First-principles data

r²SCAN run on CrNbHf2C4 (space group R-3m) finished: E_form = -0.65 eV/atom